Calculated properties

At the r2SCAN+U level, CoGaAlO₄ (P4₁22) shows an O c-axis RMS displacement at 298 K of 0.065 Å and an O RMS displacement ⊥ c at 298 K of 0.065 Å.